Q: What does r²SCAN+rVV10 give for Mo2C (010) (Pbcn) grown on YSi (010) (Cmcm)?
A: The work of separation is 2.72 J/m², the d_min (film–substrate) is 2.27 Å and the work function of Mo2C minus that of YSi is 1.75 eV.

Q: What does r²SCAN+rVV10 give for P-3m1 PtSe2(0001) on P-4m2 InGaSb2(100) [zincblende (110)] (remark: this method failed a lab check: work of separation)?
A: The work of separation is 0.25 J/m².

Q: What does r²SCAN+rVV10 give for Im-3m Li(100) on F-43m AlP(100) (remark: this method failed a lab check: work of separation)?
A: The work of separation is 2.03 J/m².

Q: What does r²SCAN+rVV10 give for Ta(110) on MoN(10−10) (δ-MoN structure) (remark: this method failed its lab check)?
A: The work of separation is 4.36 J/m², the work of adhesion (lesser of the work of separation and twice the metal surface energy) is 4.36 J/m² and the contact angle is 58 degrees.

Q: What does r²SCAN+rVV10 give for Na(110) on B-ended ZrB2(0001) (aluminium diboride structure)?
A: The work of separation is 2.38 J/m², the work of adhesion (lesser of the work of separation and twice the metal surface energy) is 0.53 J/m², the contact angle is 0 degrees and the separation between the metal and substrate slabs is 1.99 Å.

Task: estimate the r²SCAN+rVV10 result for Co2MnGa (100) (Fm-3m) grown on Co2B (101) (I4/mcm).
Answer: work of separation 4.76 J/m², d_min (film–substrate) 1.98 Å and work function of Co2MnGa minus that of Co2B -0.14 eV

Task: estimate the r²SCAN+rVV10 result for Pb(001) on W2B(101) (CuAl2 structure).
Answer: work of separation 2.24 J/m², work of adhesion (lesser of the work of separation and twice the metal surface energy) 0.93 J/m², contact angle 0 degrees and separation between the metal and substrate slabs 1.95 Å

Q: What does r²SCAN+rVV10 give for I4/mmm Na2HgO2(001) on C2/c Bi2Ti4O11(100)?
A: The work of separation is 0.38 J/m², the d_min (film–substrate) is 2.22 Å and the interface dipole is -1.23 eV.